Relaxed structures from a DFT study of these cases:
- an N vacancy with added 2 F near the interface of Si3N4 on the polar faces of GaN
- an N vacancy near the interface of Si3N4 on the polar faces of GaN

They can include metastable forms and reference structures, such as a clean host or a free molecule. Learned potentials proposed many of the starting structures, and made any amorphous part.

A periodic cell (F2Ga75H21N145Si50, charge +1), relaxed in r2SCAN:
293
Lattice="11.4786 0 0 -0.4415 11.4701 0 -0.2932 -0.2245 23.9293" pbc="T T T"
H 7.328 10.336 0.022
N 10.179 1.214 0.412
N 0.078 6.618 0.529
N 9.226 4.419 0.688
N 1.757 0.461 0.795
N 0.8 3.516 0.758
N 6.203 5.014 0.761
N 3.121 5.782 0.814
N 2.211 8.857 0.821
N 10.591 9.653 0.782
N 4.333 11.094 0.774
N 4.098 2.695 0.851
N 8.363 7.379 0.933
N 5.311 8.096 0.9
N 7.455 10.413 1.017
Ga 2.704 4.055 1.342
Ga 9.266 10.968 1.35
Ga 0.445 1.646 1.366
Ga 8.874 2.524 1.371
Ga 11.01 4.889 1.432
Ga 4.8 6.285 1.422
Ga 1.84 7.022 1.354
Ga 10.191 7.857 1.36
Ga 0.903 10.205 1.38
Ga 6.55 0.22 1.541
Ga 3.44 0.923 1.462
N 7.114 1.987 1.515
Ga 7.91 5.594 1.492
Ga 3.954 9.341 1.51
Ga 5.807 3.298 1.649
Ga 7.044 8.622 1.573
N 0.426 1.73 3.324
N 2.622 3.99 3.317
N 11.039 4.847 3.33
N 1.746 7.089 3.33
N 10.162 7.855 3.312
N 0.867 10.134 3.347
N 9.266 10.947 3.314
N 3.528 0.957 3.407
N 8.972 2.545 3.362
N 7.934 5.558 3.402
N 4.861 6.333 3.383
N 3.942 9.366 3.418
N 6.557 0.122 3.478
N 5.683 3.333 3.533
N 7.052 8.605 3.471
Ga 7.102 1.986 3.84
Ga 1.745 0.451 4.002
Ga 10.181 1.231 4.045
Ga 0.869 3.509 3.976
Ga 9.29 4.3 4.035
Ga 3.069 5.792 3.961
Ga 0.008 6.614 4.018
Ga 8.406 7.346 4.035
Ga 2.162 8.859 4.021
Ga 10.585 9.656 3.984
Ga 3.927 2.746 4.059
Ga 6.157 5.09 4.096
Ga 5.268 8.097 4.069
Ga 7.506 10.41 4.052
Ga 4.37 11.15 4.098
N 7.055 1.987 5.896
N 0.851 3.514 5.935
N 3.055 5.802 5.929
N 10.57 9.651 5.938
N 1.725 0.46 5.965
N 10.145 1.219 5.988
N 3.926 2.748 5.997
N 9.259 4.294 5.968
N 6.158 5.062 6.013
N -0.028 6.587 5.958
N 8.383 7.355 5.968
N 5.258 8.104 5.997
N 2.161 8.877 5.966
N 7.499 10.41 5.988
N 4.366 11.164 6.028
Ga 6.599 0.227 6.589
Ga 3.476 0.973 6.641
Ga 0.424 1.739 6.638
Ga 8.79 2.493 6.58
Ga 5.723 3.238 6.57
Ga 2.609 4.03 6.611
Ga 11.026 4.792 6.601
Ga 7.929 5.57 6.596
Ga 4.807 6.311 6.616
Ga 1.748 7.087 6.591
Ga 10.143 7.884 6.609
Ga 7.035 8.627 6.594
Ga 3.923 9.374 6.624
Ga 0.845 10.155 6.629
Ga 9.257 10.909 6.632
N 8.78 2.499 8.538
N 5.69 3.239 8.533
N 11.019 4.794 8.548
N 7.905 5.575 8.522
N 1.735 7.093 8.531
N 7.014 8.628 8.531
N 6.569 0.199 8.557
N 3.464 0.974 8.59
N 0.414 1.734 8.607
N 2.595 4.025 8.563
N 4.8 6.295 8.555
N 10.131 7.91 8.555
N 3.909 9.359 8.558
N 0.838 10.156 8.599
N 9.238 10.91 8.584
Ga 9.227 4.301 9.128
Ga 6.145 5.019 9.149
Ga -0.035 6.605 9.142
Ga 8.355 7.363 9.132
Ga 5.25 8.086 9.147
Ga 10.105 1.233 9.196
Ga 7.011 1.982 9.184
Ga 3.922 2.76 9.211
Ga 3.026 5.807 9.202
Ga 2.151 8.862 9.226
Ga 7.46 10.402 9.186
Ga 4.34 11.146 9.169
Ga 1.728 0.449 9.294
Ga 0.853 3.518 9.251
Ga 10.567 9.683 9.292
N 8.348 7.386 11.044
N 10.07 1.245 11.137
N 9.202 4.341 11.051
N 6.144 4.989 11.1
N 3.004 5.805 11.144
N -0.06 6.638 11.06
N 5.245 8.05 11.081
N 4.28 11.096 11.107
N 6.995 1.96 11.156
N 3.904 2.766 11.171
N 0.828 3.529 11.243
N 2.145 8.835 11.181
N 7.434 10.394 11.153
N 1.731 0.436 11.285
N 10.561 9.748 11.323
Ga 10.959 4.87 11.65
Ga 6.482 0.152 11.707
Ga 8.775 2.564 11.69
Ga 7.872 5.626 11.702
Ga 4.798 6.251 11.694
Ga 10.092 7.904 11.734
Ga 6.996 8.592 11.704
Ga 3.931 9.286 11.746
Ga 3.51 0.974 11.843
Ga 5.678 3.226 11.773
Ga 1.673 7.052 11.813
Ga 0.352 1.715 11.857
Ga 2.6 4.055 11.913
Ga 9.126 11.002 11.862
Ga 0.929 10.108 12.007
H 0.196 1.515 13.392
N 6.07 -0.052 13.53
H 3.864 1.159 13.455
N 8.916 2.946 13.545
N 10.767 5.198 13.581
N 8.057 5.775 13.623
N 4.988 6.093 13.592
N 9.973 7.822 13.632
N 6.955 8.28 13.594
N 1.376 7.123 13.735
N 4.031 8.673 13.739
N 2.922 4.266 13.79
N 8.983 -0.013 13.929
N 5.552 3.136 13.856
H -0.042 4.533 13.998
N 1.547 9.815 13.957
H 6.519 3.374 14.106
Si 9.12 4.568 14.068
Si 8.372 7.415 14.138
H 4.241 9.611 14.117
Si 5.464 7.601 14.181
Si 4.529 4.64 14.339
Si -0.245 6.831 14.253
H 0.402 2.648 14.424
Si 5.515 1.295 14.515
Si 2.356 8.332 14.467
H 9.282 10.961 14.474
Si 6.917 11.158 14.612
Si 8.775 1.703 14.694
N 0.511 3.377 15.135
Si 2.133 3.888 15.244
Si 0.855 10.585 15.243
N 7.191 1.358 15.254
N 1.47 0.793 15.504
N 9.165 4.32 15.738
N 10.626 10.623 15.663
N 3.318 2.72 15.837
N 4.594 0.426 15.882
N 10.041 1.819 15.896
N 5.644 7.63 15.896
N 8.426 7.847 15.85
N 6.543 10.159 15.928
N -0.424 6.772 16.006
Si 10.57 3.439 16.147
N 4.666 4.819 16.078
N 2.755 8.033 16.161
Si -0.158 0.788 16.252
Si 2.976 1.156 16.263
H 9.015 5.114 16.345
N 1.907 5.233 16.38
Si 6.988 8.566 16.426
Si 9.765 7.566 16.877
Si 4.327 7.915 16.887
N 1.242 10.027 16.897
Si 5.207 10.845 16.896
H 6.345 2.015 17.033
Si 4.491 3.325 16.955
Si 0.455 5.728 17.131
Si 3.4 5.378 17.179
Si -0.413 10.18 17.281
N 4.196 9.559 17.536
N 11.031 4.178 17.597
Si 2.46 9.149 17.585
N 5.633 2.334 17.699
H 6.753 6.048 17.814
N 2.556 1.326 17.925
N 10.267 8.89 17.926
N -0.217 0.3 17.99
N 9.35 6.417 18.07
N 3.995 6.685 18.086
N 7.009 8.727 18.144
N 6.772 0.096 18.169
N 3.446 3.984 18.185
H 1.998 0.579 18.308
H 8.656 2.152 18.495
N 0.552 6.707 18.581
Si 7.87 5.996 18.767
Si 2.643 2.708 18.917
Si 7.275 10.319 18.855
N 9.516 2.184 19.041
Si 9.98 3.865 19.001
Si 5.848 1.264 19.135
Si 10.193 0.644 19.326
N 8.298 4.427 19.3
N 2.037 8.825 19.323
Si 10.511 6.476 19.355
N 8.881 10.616 19.451
Si 10.042 9.261 19.615
Si 6.427 8.098 19.713
Si 4.219 6.267 19.796
Si 1.553 7.234 19.917
N 4.879 -0.046 19.965
N 1.249 2.979 19.986
N 5.388 4.929 20.117
N 10.865 4.928 20.056
N 3.738 2.326 20.153
N 7.449 6.852 20.237
N 6.338 2.49 20.333
N 2.501 5.811 20.252
N 9.857 7.737 20.306
N 4.816 7.902 20.266
N 6.545 9.735 20.301
Si 7.078 4.038 20.408
N 2.031 0.302 20.486
Si 1.062 4.633 20.576
N -0.107 9.853 20.595
Si 1.635 10.023 20.571
Si 4.847 3.416 20.701
Si 3.66 0.763 20.798
Si 0.894 1.499 20.806
Si 4.694 9.726 20.777
N 10.805 0.904 21.041
H -0.488 10.635 21.13
N 0.675 7.32 21.545
Si 8.649 7.36 21.457
H 0.109 8.17 21.51
N 3.04 9.85 21.662
Si 7.162 10.054 21.906
N 8.263 0.249 22.134
N 7.356 4.338 22.141
H 7.436 0.831 22.292
N 0.736 4.739 22.296
N 8.142 8.731 22.301
F 1.132 2.095 22.447
N 4.589 3.72 22.378
N 9.54 6.025 22.366
N 5.435 10.113 22.381
N 3.837 0.873 22.484
Si 9.684 1.211 22.492
N 9.99 3.006 22.483
H 5.527 6.201 22.568
Si -0.166 6.212 22.65
Si 8.921 4.425 22.84
Si 5.839 4.807 22.932
Si 3.958 10.768 22.95
Si 0.119 3.376 23.039
F 6.023 1.803 23.161
Si 4.458 2.249 23.208
H 1.981 8.631 23.729
H 10.226 9.42 23.691
H 5.053 7.938 23.81
H 8.006 7.306 23.853

A periodic cell (F2Ga75H21N145Si50, charge -1), relaxed in r2SCAN:
293
Lattice="11.4786 0 0 -0.4415 11.4701 0 -0.2932 -0.2245 23.9293" pbc="T T T"
H 7.524 10.55 0.105
N 0.058 6.618 0.546
N 9.181 4.448 0.743
N 10.043 1.215 0.756
N 0.774 3.507 0.751
N 6.198 5.038 0.809
N 4.295 11.092 0.813
N 1.711 0.483 0.883
N 6.985 1.998 0.869
N 3.989 2.727 0.949
N 3.084 5.782 0.869
N 5.269 8.094 0.92
N 2.17 8.872 0.855
N 10.543 9.668 0.887
N 8.335 7.4 0.955
N 7.432 10.435 1.107
Ga 8.732 2.528 1.316
Ga 0.367 1.67 1.401
Ga 2.594 4.067 1.386
Ga 10.974 4.853 1.413
Ga 4.778 6.275 1.422
Ga 1.8 7.03 1.362
Ga 10.169 7.849 1.359
Ga 0.858 10.221 1.413
Ga 6.53 0.296 1.487
Ga 3.403 0.925 1.496
Ga 5.788 3.25 1.541
Ga 7.895 5.621 1.519
Ga 3.923 9.343 1.525
Ga 7.007 8.643 1.556
Ga 9.23 10.957 1.561
N 10.99 4.828 3.342
N 10.13 7.855 3.338
N 6.536 0.214 3.449
N 3.486 0.963 3.446
N 0.363 1.749 3.385
N 8.787 2.531 3.359
N 2.577 4.004 3.37
N 7.896 5.583 3.437
N 4.828 6.327 3.4
N 1.707 7.098 3.356
N 3.919 9.375 3.442
N 0.832 10.14 3.394
N 5.684 3.296 3.466
N 7.008 8.629 3.478
N 9.229 10.929 3.476
Ga 1.693 0.466 4.017
Ga 10.097 1.268 4.049
Ga 7.026 2.007 4.025
Ga 3.906 2.758 4.039
Ga 0.825 3.516 4.006
Ga 9.227 4.288 4.015
Ga 3.034 5.803 3.966
Ga -0.035 6.599 4.018
Ga 8.37 7.368 4.04
Ga 2.132 8.867 4.035
Ga 10.565 9.637 4.036
Ga 6.125 5.07 4.068
Ga 5.24 8.092 4.07
Ga 7.44 10.43 4.067
Ga 4.349 11.17 4.086
N 3.03 5.806 5.943
N 1.696 0.464 5.99
N 10.102 1.238 6.009
N 7.011 1.992 5.986
N 3.906 2.755 5.993
N 0.822 3.518 5.967
N 9.228 4.29 5.968
N 6.126 5.051 6.001
N -0.057 6.585 5.97
N 8.355 7.363 5.983
N 5.234 8.102 6.006
N 2.138 8.879 5.986
N 10.548 9.647 5.986
N 7.45 10.419 6.01
N 4.346 11.167 6.027
Ga 6.558 0.214 6.633
Ga 3.452 0.977 6.637
Ga 0.392 1.742 6.645
Ga 8.77 2.507 6.614
Ga 5.675 3.257 6.608
Ga 2.584 4.033 6.611
Ga 10.995 4.795 6.604
Ga 7.897 5.571 6.582
Ga 4.784 6.31 6.61
Ga 1.721 7.085 6.593
Ga 10.117 7.878 6.623
Ga 7.008 8.628 6.602
Ga 3.901 9.376 6.622
Ga 0.825 10.157 6.646
Ga 9.224 10.916 6.629
N 7.885 5.574 8.514
N 1.722 7.087 8.534
N 7 8.627 8.539
N 6.546 0.195 8.585
N 3.45 0.973 8.591
N 0.396 1.733 8.616
N 8.76 2.503 8.562
N 5.666 3.243 8.557
N 2.581 4.022 8.568
N 11.002 4.793 8.553
N 4.789 6.293 8.555
N 10.116 7.905 8.569
N 3.897 9.359 8.558
N 0.826 10.153 8.612
N 9.219 10.91 8.588
Ga 9.211 4.31 9.13
Ga -0.047 6.602 9.145
Ga 8.34 7.358 9.133
Ga 5.236 8.085 9.147
Ga 10.09 1.229 9.202
Ga 6.989 1.982 9.194
Ga 3.9 2.755 9.227
Ga 6.132 5.022 9.16
Ga 3.016 5.803 9.203
Ga 2.141 8.855 9.221
Ga 7.446 10.399 9.197
Ga 4.316 11.142 9.188
Ga 1.714 0.448 9.297
Ga 0.84 3.518 9.253
Ga 10.552 9.682 9.295
N 9.199 4.348 11.045
N 8.346 7.378 11.043
N 10.061 1.242 11.137
N 6.145 4.982 11.107
N 3.008 5.799 11.143
N -0.059 6.632 11.06
N 5.247 8.046 11.076
N 4.27 11.089 11.12
N 6.984 1.954 11.153
N 3.896 2.756 11.177
N 0.831 3.528 11.245
N 2.152 8.82 11.166
N 7.426 10.391 11.156
N 1.72 0.43 11.277
N 10.557 9.743 11.321
Ga 6.473 0.149 11.716
Ga 8.764 2.569 11.668
Ga 10.959 4.865 11.653
Ga 7.871 5.623 11.718
Ga 4.8 6.25 11.698
Ga 10.093 7.898 11.733
Ga 6.997 8.587 11.703
Ga 5.67 3.217 11.777
Ga 1.676 7.045 11.809
Ga 3.931 9.277 11.754
Ga 3.493 0.965 11.873
Ga 0.347 1.711 11.852
Ga 2.607 4.053 11.926
Ga 9.12 10.998 11.87
Ga 0.941 10.094 11.994
H 0.187 1.532 13.385
N 6.084 -0.031 13.542
H 3.791 1.137 13.45
N 8.877 2.964 13.507
N 10.78 5.184 13.577
N 8.073 5.775 13.633
N 5.028 6.092 13.584
N 9.993 7.807 13.624
N 6.983 8.282 13.586
N 1.398 7.106 13.726
N 4.073 8.652 13.728
N 2.967 4.276 13.789
N 8.995 -0.026 13.887
N 5.586 3.126 13.853
N 1.649 9.792 13.887
H -0.024 4.526 14
H 6.562 3.364 14.07
Si 9.132 4.562 14.074
Si 8.394 7.417 14.145
H 4.264 9.59 14.114
Si 5.501 7.598 14.185
Si 4.574 4.642 14.341
Si -0.223 6.82 14.252
H 0.481 2.684 14.4
H 9.321 10.959 14.419
Si 2.401 8.301 14.459
Si 5.582 1.311 14.56
Si 8.807 1.704 14.639
Si 6.944 11.149 14.611
N 0.578 3.399 15.125
Si 0.963 10.578 15.16
N 7.249 1.355 15.256
Si 2.194 3.91 15.259
N 1.573 0.789 15.412
N 10.722 10.592 15.454
N 10.135 1.824 15.72
N 9.201 4.291 15.737
N 3.386 2.744 15.838
N 8.445 7.843 15.846
N 4.644 0.451 15.889
N 5.672 7.64 15.892
N 6.576 10.162 15.93
N -0.389 6.766 15.989
Si -0.094 0.763 16.061
Si 10.627 3.426 16.137
N 4.734 4.835 16.065
N 2.794 8.018 16.149
Si 3.022 1.182 16.26
H 9.058 5.084 16.349
N 1.976 5.253 16.387
Si 7.013 8.569 16.445
N 1.273 10.012 16.814
Si 9.797 7.558 16.864
Si 4.359 7.925 16.896
Si 5.24 10.857 16.916
Si 4.574 3.345 16.955
H 6.428 2.023 17.073
Si 0.513 5.744 17.133
Si -0.406 10.172 17.123
Si 3.471 5.391 17.186
N 4.205 9.574 17.509
N -0.373 4.21 17.558
Si 2.474 9.163 17.572
N -0.219 0.292 17.726
N 5.706 2.361 17.712
H 6.809 6.016 17.792
N 10.288 8.912 17.84
N 2.58 1.369 17.914
N 9.39 6.422 18.059
N 4.061 6.694 18.093
N 6.748 0.096 18.182
H 8.543 2.299 18.195
N 3.549 4.005 18.183
N 6.988 8.735 18.151
H 1.998 0.639 18.295
N 9.47 2.245 18.599
N 0.591 6.753 18.565
Si 7.91 5.998 18.766
Si 2.787 2.731 18.948
Si 10.024 3.867 18.938
Si 7.274 10.334 18.879
Si 10.195 0.742 19.018
Si 5.846 1.282 19.184
N 8.376 4.458 19.325
N 2.069 8.874 19.312
N 8.894 10.673 19.296
Si 10.552 6.496 19.359
Si 10.053 9.329 19.538
Si 6.446 8.1 19.726
Si 4.26 6.245 19.822
Si 1.588 7.284 19.916
N 4.934 -0.109 20.015
N 1.486 3.076 20.03
N 10.935 4.926 20.008
N 3.988 2.249 20.075
N 5.424 4.903 20.165
N 7.478 6.854 20.213
N 2.543 5.869 20.259
N 9.866 7.799 20.267
N 4.836 7.889 20.282
N 6.584 9.717 20.34
N 6.514 2.467 20.357
N 2.111 0.379 20.527
N 10.865 1.104 20.469
Si 7.213 4.031 20.46
N -0.107 9.963 20.488
Si 1.135 4.672 20.602
Si 1.624 10.104 20.552
Si 0.894 1.57 20.652
Si 5.03 3.353 20.766
Si 4.677 9.681 20.811
Si 3.746 0.733 20.851
H -0.502 10.822 20.906
Si 8.68 7.348 21.45
N 0.681 7.361 21.525
H 0.095 8.196 21.483
N 3.009 9.891 21.68
Si 7.092 9.922 22.002
N 7.437 4.429 22.156
N 0.747 4.775 22.298
N 8.175 0.016 22.438
F 0.787 1.914 22.375
N 9.575 6.077 22.361
N 8.074 8.608 22.371
N 5.378 9.963 22.439
N 4.073 0.916 22.529
N 9.986 3.117 22.527
N 4.93 3.556 22.463
H 7.439 0.705 22.604
F 2.573 3.12 22.634
Si -0.157 6.221 22.635
H 5.511 6.169 22.609
Si 9.833 0.468 22.855
Si 8.995 4.437 22.861
Si 0.071 3.363 22.987
Si 5.948 4.807 22.978
Si 3.972 10.761 22.988
Si 3.908 2.453 23.194
H 5.01 7.951 23.83
H 1.934 8.663 23.762
H 10.168 9.554 23.798
H 7.987 7.348 23.867

A periodic cell (F2Ga75H21N145Si50, net moment 1 μB), relaxed in r2SCAN:
293
Lattice="11.4786 0 0 -0.4415 11.4701 0 -0.2932 -0.2245 23.9293" pbc="T T T"
H 7.404 10.452 0.055
N 0.061 6.625 0.546
N 10.068 1.258 0.66
N 9.205 4.436 0.711
N 0.772 3.512 0.767
N 6.216 5.039 0.8
N 3.09 5.788 0.849
N 2.18 8.878 0.84
N 10.553 9.684 0.824
N 4.308 11.102 0.807
N 1.714 0.49 0.855
N 6.999 2.008 0.855
N 3.99 2.734 0.948
N 8.344 7.408 0.94
N 5.279 8.099 0.904
N 7.432 10.44 1.061
Ga 8.737 2.523 1.342
Ga 0.373 1.664 1.411
Ga 2.612 4.081 1.401
Ga 10.983 4.874 1.425
Ga 4.786 6.28 1.415
Ga 1.813 7.04 1.36
Ga 10.174 7.874 1.355
Ga 0.867 10.226 1.392
Ga 9.234 10.991 1.446
Ga 6.539 0.306 1.477
Ga 3.405 0.929 1.489
Ga 5.796 3.25 1.537
Ga 7.912 5.624 1.505
Ga 3.932 9.35 1.515
Ga 7.013 8.647 1.556
N 10.995 4.836 3.34
N 1.715 7.103 3.346
N 10.136 7.866 3.321
N 6.545 0.219 3.433
N 3.491 0.967 3.435
N 0.368 1.752 3.376
N 8.797 2.534 3.351
N 2.582 4.011 3.37
N 7.909 5.584 3.417
N 4.835 6.332 3.388
N 3.925 9.38 3.429
N 0.836 10.146 3.37
N 9.234 10.943 3.392
N 5.691 3.299 3.458
N 7.017 8.633 3.469
Ga 1.7 0.466 4.015
Ga 10.102 1.259 4.038
Ga 7.03 2.009 4.024
Ga 3.913 2.76 4.038
Ga 0.831 3.52 4.008
Ga 9.234 4.293 4.018
Ga 3.042 5.811 3.971
Ga -0.028 6.612 4.016
Ga 8.378 7.371 4.034
Ga 2.137 8.875 4.027
Ga 10.561 9.658 4.009
Ga 7.459 10.439 4.045
Ga 6.133 5.074 4.061
Ga 5.246 8.098 4.065
Ga 4.358 11.173 4.078
N 3.035 5.812 5.941
N 1.701 0.468 5.982
N 10.106 1.238 5.994
N 7.017 1.996 5.979
N 3.911 2.759 5.989
N 0.826 3.522 5.962
N 9.232 4.293 5.963
N 6.133 5.056 5.992
N -0.052 6.591 5.964
N 8.36 7.365 5.972
N 5.239 8.107 5.998
N 2.141 8.885 5.975
N 10.549 9.657 5.962
N 7.461 10.425 5.989
N 4.353 11.171 6.018
Ga 6.567 0.216 6.627
Ga 3.458 0.98 6.634
Ga 0.395 1.744 6.642
Ga 8.776 2.508 6.612
Ga 5.681 3.261 6.607
Ga 2.589 4.037 6.611
Ga 11 4.801 6.604
Ga 7.902 5.575 6.582
Ga 4.791 6.315 6.609
Ga 1.726 7.093 6.592
Ga 10.121 7.888 6.615
Ga 7.014 8.634 6.593
Ga 3.905 9.38 6.619
Ga 0.826 10.161 6.639
Ga 9.229 10.919 6.626
N 7.889 5.577 8.513
N 1.725 7.093 8.533
N 7.003 8.632 8.532
N 6.552 0.198 8.58
N 3.454 0.976 8.588
N 0.399 1.735 8.612
N 8.766 2.505 8.559
N 5.671 3.246 8.554
N 2.585 4.026 8.566
N 11.004 4.797 8.552
N 4.792 6.297 8.553
N 10.119 7.911 8.561
N 3.899 9.363 8.555
N 0.828 10.157 8.606
N 9.223 10.913 8.583
Ga 9.214 4.311 9.132
Ga -0.045 6.607 9.143
Ga 8.343 7.363 9.13
Ga 5.24 8.089 9.146
Ga 10.094 1.232 9.203
Ga 6.995 1.985 9.195
Ga 3.905 2.759 9.225
Ga 6.135 5.026 9.16
Ga 3.019 5.807 9.202
Ga 2.143 8.861 9.223
Ga 7.45 10.401 9.196
Ga 4.321 11.145 9.184
Ga 1.718 0.451 9.295
Ga 0.842 3.521 9.252
Ga 10.555 9.686 9.293
N 9.2 4.346 11.049
N 8.347 7.382 11.041
N 10.065 1.242 11.139
N 6.145 4.986 11.107
N 3.007 5.802 11.144
N -0.058 6.636 11.06
N 5.247 8.047 11.078
N 4.274 11.092 11.117
N 6.989 1.957 11.157
N 3.9 2.76 11.178
N 0.83 3.528 11.246
N 2.151 8.828 11.174
N 7.431 10.392 11.157
N 1.726 0.433 11.28
N 10.56 9.746 11.322
Ga 6.477 0.15 11.714
Ga 8.77 2.567 11.678
Ga 10.96 4.868 11.65
Ga 7.872 5.626 11.713
Ga 4.8 6.25 11.7
Ga 10.094 7.901 11.733
Ga 6.997 8.589 11.705
Ga 5.673 3.22 11.779
Ga 1.677 7.049 11.812
Ga 3.932 9.28 11.754
Ga 3.5 0.968 11.866
Ga 0.35 1.712 11.855
Ga 2.606 4.054 11.924
Ga 9.125 10.999 11.87
Ga 0.938 10.1 12.002
H 0.193 1.515 13.389
N 6.086 -0.042 13.54
H 3.823 1.141 13.454
N 8.902 2.951 13.524
N 10.78 5.19 13.577
N 8.071 5.774 13.629
N 5.016 6.088 13.591
N 9.991 7.812 13.627
N 6.975 8.278 13.591
N 1.396 7.11 13.731
N 4.061 8.657 13.737
N 2.96 4.266 13.793
N 9 -0.027 13.907
N 5.58 3.125 13.859
N 1.613 9.799 13.923
H -0.024 4.528 13.994
H 6.554 3.362 14.087
Si 9.132 4.562 14.069
Si 8.392 7.415 14.142
H 4.26 9.595 14.119
Si 5.49 7.595 14.187
Si 4.565 4.637 14.347
Si -0.225 6.824 14.252
H 0.463 2.662 14.404
H 9.314 10.954 14.445
Si 5.564 1.3 14.548
Si 2.389 8.31 14.469
Si 6.941 11.146 14.613
Si 8.805 1.698 14.664
N 0.562 3.387 15.12
Si 0.931 10.579 15.205
N 7.235 1.35 15.26
Si 2.18 3.894 15.255
N 1.541 0.789 15.465
N 10.695 10.601 15.553
N 9.193 4.299 15.734
N 10.106 1.817 15.798
N 3.368 2.729 15.845
N 8.448 7.844 15.848
N 4.633 0.434 15.891
N 5.666 7.626 15.898
N 6.567 10.149 15.927
N -0.392 6.769 15.996
Si 10.616 3.431 16.127
N 4.715 4.822 16.079
Si -0.11 0.769 16.154
N 2.787 8.017 16.162
Si 3.016 1.168 16.275
H 9.054 5.095 16.344
N 1.957 5.238 16.388
Si 7.009 8.557 16.438
Si 9.797 7.564 16.868
Si 4.355 7.911 16.902
N 1.278 10.017 16.86
Si 5.234 10.84 16.906
Si 4.547 3.331 16.966
H 6.396 2.012 17.054
Si 0.498 5.733 17.131
Si 3.449 5.379 17.191
Si -0.392 10.173 17.2
N 4.212 9.559 17.532
N 11.079 4.196 17.562
Si 2.479 9.147 17.591
N 5.684 2.338 17.713
N -0.2 0.295 17.846
H 6.783 6.047 17.803
N 2.602 1.348 17.938
N 10.303 8.895 17.883
N 9.38 6.422 18.058
N 4.04 6.682 18.105
N 7.002 8.714 18.15
N 6.78 0.08 18.166
H 8.615 2.229 18.247
N 3.515 3.992 18.194
H 2.049 0.599 18.325
N 0.586 6.714 18.581
N 9.484 2.208 18.771
Si 7.897 6.008 18.76
Si 9.997 3.864 18.938
Si 7.289 10.308 18.858
Si 2.737 2.723 18.958
Si 10.19 0.693 19.145
Si 5.894 1.256 19.155
N 8.337 4.445 19.28
N 2.065 8.838 19.334
N 8.899 10.629 19.348
Si 10.539 6.475 19.352
Si 10.067 9.289 19.579
Si 6.442 8.093 19.731
Si 4.252 6.237 19.827
Si 1.581 7.244 19.931
N 4.933 -0.058 19.996
N 1.36 3.017 19.998
N 10.887 4.909 20.02
N 3.857 2.313 20.169
N 5.427 4.891 20.158
N 7.478 6.851 20.23
N 6.469 2.457 20.338
N 2.527 5.821 20.276
N 9.88 7.758 20.285
N 4.838 7.887 20.296
N 6.578 9.725 20.321
Si 7.164 4.033 20.414
N 2.093 0.339 20.522
Si 1.081 4.631 20.592
N -0.093 9.901 20.559
Si 1.649 10.063 20.575
N 10.806 0.988 20.695
Si 0.871 1.507 20.685
Si 3.727 0.756 20.847
Si 4.993 3.348 20.768
Si 4.716 9.718 20.81
H -0.485 10.747 20.996
Si 8.681 7.354 21.454
H 0.114 8.169 21.512
N 0.686 7.323 21.551
N 3.06 9.902 21.682
Si 7.176 10.026 21.943
N 7.442 4.364 22.128
N 8.24 0.194 22.24
H 7.43 0.812 22.335
N 0.663 4.724 22.293
N 8.153 8.698 22.322
F 0.842 1.884 22.418
N 9.56 6.028 22.364
N 5.45 10.069 22.419
N 4.039 0.934 22.53
N 9.969 2.941 22.546
N 4.93 3.563 22.465
H 5.584 6.165 22.587
Si 9.742 1.042 22.656
F 2.562 3.187 22.655
Si -0.172 6.206 22.655
Si 8.974 4.39 22.851
Si 0.101 3.312 23.024
Si 5.967 4.792 22.973
Si 4.01 10.798 22.987
Si 3.892 2.476 23.192
H 1.95 8.66 23.747
H 10.173 9.498 23.734
H 5.021 7.948 23.814
H 7.995 7.337 23.855
